Simulation summary

tetragonal Zn4Ag (I4/m, No. 87) was studied in DFT (PBEsol), where its minimum optical phonon frequency ω_min at the Γ point (imaginary modes negative) equals 104.1 cm⁻¹.